Calculated properties

rev-vdW-DF2//r²SCAN+rVV10 gives the reaction O-SiHCl2* + OH → O-SiHCl(OH)* + Cl (ligand's substitution by a radical; following O-H* + SiHCl3 → O-SiHCl2* + HCl; the grafted Si is bonded to one O of the surface) on low-cristobalite SiO$_{2}$(101) with 4.9 single silanol groups per square nanometre (lateral cell area of 1.63 nm²) (remark: not checked against measurements) a reaction energy ΔE, separated reactants → separated products of -1.19 eV, an E(adsorbed products) − E(separated reactants), before desorption of -1.36 eV and a ΔE$_{des}$ of the gaseous product of 0.17 eV.